Calculated properties

With optB86b-vdW on r²SCAN geometries, we obtain for Be on Nb's site in Nb (Im-3m) (remark: not checked against measurements) a heat of solution of Be from bulk beryllium of 0.66 eV.
Calculations on one HF molecule in SiOₓ (amorphous, x = 1.5, cell formula Si44O66) (most favorable site in one cell, center to nearest glass atom 2.42 Å before insertion, shortest contact after insertion 1.48 Å for H–O) with rev-vdW-DF2 on r²SCAN+rVV10 geometries (remark: not checked against measurements; the glass is a bond-switching model) yield an incorporation energy E_inc (free-gas reference, negative means bound) of -0.49 eV.
Calculations on Re at the Si position in TiSi (Pnma, #62) with r2SCAN (remark: not checked against measurements) yield a heat of solution of rhenium (references: bulk Re and bulk Si) of 2.41 eV.
With RPBE on rescaled r²SCAN geometries, we obtain for F bound to the Ta vacancy in Ta2C (P-3m1, #164) (F with 3 neighboring Ta, incl. vacancy formation, μ_F from HF with H2 released, μ_Ta from pure Ta) (remark: not checked against measurements) a dissolution energy neglecting zero-point vibrations of 4.63 eV and a ΔE_sol (with r2SCAN ZPE correction) of 4.58 eV.
With RPBE on rescaled r²SCAN geometries, we obtain for S bound to the Ta vacancy in TaN (P-6m2, #187) (S coordinated by 2 N, vacancy formation energy included, S from H2S releasing H2, removed Ta referenced to elemental Ta) (remark: not checked against measurements) a dissolution energy neglecting zero-point vibrations of 6.20 eV and a ΔE_sol (with r2SCAN ZPE correction) of 6.12 eV.
With r²SCAN on r²SCAN+rVV10 geometries, we obtain for one N2 molecule in a-Y2Si2O7 (most favorable site in one cell, center to nearest glass atom 2.6 Å before insertion, shortest contact after insertion 2.52 Å for N–O) (remark: not checked against measurements; a learned potential made the glass) an incorporation energy E_inc (free-gas reference, negative means bound) of 0.55 eV.
With DD-PBE0 on r²SCAN geometries, we obtain for an extra Mg atom in H-free amorphous silicon oxycarbide with 9% C (defect charge 0, energetically preferred site of each cell, arithmetic mean over cells) (remark: not checked against measurements; the glass is a bond-switching model) an insertion energy relative to an isolated Mg atom of -1.91 eV.
Calculations on tungsten interstitial in amorphous HfAl2O5 (total charge +5, E_F halfway between the band edges, sample mean over cells with the metal at each cell's lowest-energy site) with r²SCAN+rVV10 on r²SCAN geometries (remark: not checked against measurements; a learned potential made the glass) yield an insertion energy relative to bulk W of 3.15 eV and an insertion energy relative to an isolated W atom of -5.20 eV.